Simulation summary

low-density a-InGaZnO4 model with ρ = 5.24 g·cm⁻³, O atom (bonded to 2 In and 2 Zn; 3.36 Å from the defect) at an O vacancy holding one H (charge -1; as H on metal; the missing O was bonded to 2 In and 2 Zn; nearest metals In at 1.7 Å, Zn at 1.8 Å, In at 2.1 Å, Zn at 2.3 Å and Ga at 3.4 Å) / r2SCAN (remark: such values missed their lab check; a learned potential made the glass; it may ionize in a larger cell; metals trap two of the electrons, and in HSE06 such forms are almost never as stable as charge +1) / C_Q(¹⁷O) 2.01 MHz / EFG tensor asymmetry 0.73